When an O atom (bonded to 2 In and 1 Zn; 3.16 Å from the defect) at an O vacancy holding one H (charge -1; as H on metal; the missing O was bonded to 3 In and 1 Zn; nearest metals Zn at 2.1 Å, In at 2.3 Å, In at 2.5 Å, In at 2.5 Å and In at 2.8 Å) in low-density amorphous InGaZnO4 (5.53 g/cm³) is calculated with LAK on r2SCAN geometries (remark: such values missed their lab check; a learned potential made the glass; it may ionize in a larger cell; metals trap two of the electrons, and in HSE06 such forms are almost never as stable as charge +1), the electric quadrupole coupling constant C_Q of the O-17 nucleus is 4.59 MHz.

We ran DFT-PBEsol on the band of the antisymmetric deformation of CH3 bonded to N (the lower in wavenumber of 2 such; 2 modes per cell) at the reacting site before the step NMe2* → MeN=CH2* + H* (earlier: NMe2 is adsorbed alone) on bare Ru(0001) (1.0 nm² cell) (remark: such values missed their lab check in r2SCAN+rVV10) and found that its harmonic freq. (intensity-weighted avg.) is 1281 cm-1.

When the reaction AlCl3 → AlCl2* + Cl* (dissociative adsorption) on clean (-111) face of m-HfO2 (1.31 nm² supercell) is calculated with r2SCAN+rVV10 (remark: not checked against measurements), the adsorption energy E_ads of the reactant (negative = exothermic) is -3.64 eV and the reaction energy relative to the separated reactants is -3.65 eV.

We ran rev-vdW-DF2 on the band of the O-H stretch of hydrogen-bonded OH bonded to Si (the 3rd highest in wavenumber of 4 such; one mode per cell) at the reacting site before the step Si-O-H* + HfCl4 → Si-O-HfCl3* + HCl (earlier: SiCl4 binds at O-H and loses Cl as HCl, then H2O replaces the grafted group's Cl with OH, releasing HCl (three times)) on α-cristobalite SiO2(101) with 4.9 single silanols per nm² (1.6 nm² cell) (remark: such values missed their lab check in r2SCAN+rVV10) and found that its harmonic vibrational wavenumber ν̃ is 3339 cm-1.

When a silicon-for-aluminum substitution complexed with a nitrogen-for-oxygen substitution (SiAl–NO) in α-Al2O3 (space group R-3c) (charge +1, spin 1/2, about C1 symmetry, nucleus: N with 1 Si at 1.80 Å and 3 Al at 1.93 to 2.16 Å, part of the defect and with the most spin) is calculated with DD-PBE0 on HSE06 geometries, the ¹⁴N isotropic hyperfine coupling constant is 24.1 MHz, the ¹⁴N dipolar HFCC A_dip (A∥ = A_iso + 2A_dip) is 39.3 MHz, the ¹⁴N NQCC is 5.75 MHz and the spin-up minus spin-down electron count in the atom's Voronoi cell is 0.831 electrons.

We ran ωB97M-V//r2SCAN+rVV10 on the reaction O-H* + TiCl4 → O-TiCl3* + HCl (first ligand exchange) on bixbyite Y2O3(111) with a bridging hydroxyl coverage of 3.1 OH/nm² (1.94 nm² surface cell) (remark: not checked against measurements; other bonds change too) and found that its overall reaction energy, from separated reactants to separated products is -2.18 eV and its E_des of the gaseous product is 0.28 eV.

We ran DFT-r2SCAN on cleavage on the (100) plane of ZrAl3 (space group I4/mmm) (D023 structure, cut between atomic planes 2.00 Å apart, with Zr and Al outermost on both sides) and found that its number of broken bonds per unit area is 46.5 per nm² and its elastic stiffness C′_33 (x′_3 along the plane normal) is 226 GPa.

We ran DFT-r2SCAN on a Ga atom (bonded to 4 O; to 5 O without the defect; 3.98 Å from the defect) at an O vacancy (charge +2; the missing O was bonded to 3 Ga; nearest metals Ga at 2.4 Å, Ga at 2.5 Å, Ga at 2.7 Å, Ga at 3.1 Å and Ga at 3.7 Å) in amorphous Ga2O3 (remark: such values missed their lab check; a learned potential made the glass; includes a lasting rearrangement of the glass) and found that its quadrupole interaction constant C_Q of the ⁷¹Ga nucleus is 30.4 MHz and its quadrupolar asymmetry is 0.26.

We ran DFT-PBEsol on diffusion of the Si self-interstitial along the (114)[1-10] symmetric tilt grain boundary in C11b WSi2 (remark: not checked against measurements; may depend on the cell's width) and found that its migration barrier in the easiest direction minus the bulk's, plus the segregation energy is -3.86 eV.

When an O atom (bonded to 3 Ga at 1.85 to 2.05 Å) in amorphous In-Ga-Zn oxide (In:Ga:Zn = 1:2:1) (defect-free, quenched sample 8) is calculated with r2SCAN with semicore states (remark: such values missed their lab check; a learned potential made the glass), the electric quadrupole coupling constant C_Q of the O-17 nucleus is 5.91 MHz.

We ran HISS + one-dimensional multiphonon theory with HSE06 coupling on an iridium-for-zirconium substitution (IrZr) in monoclinic ZrO2 (space group P2_1/c) (N↑ − N↓ equivalent to 2 μB at q = +1 and 1 μB at q = 0) (remark: the spin is unsure; the host also self-traps holes; from an extrapolated curve; depends on where the coupling is taken; such values missed their lab check badly, and real capture can be far faster) and found that its σ_p (direct multiphonon, 300 K, q = 0) is 3.8e-19 cm².

We ran ωB97M-V/C-PCM//B3LYP-D4 on the HCl + Al(OH)2(PH2)(H2O) reaction yielding PH3 + AlCl(OH)2(H2O) in water (1 mol dm⁻³ in pure water, undissociated forms, no explicit solvent) (remark: checked against only a few measurements) and found that its Δ_rG(25 °C) is -132.0 kJ/mol.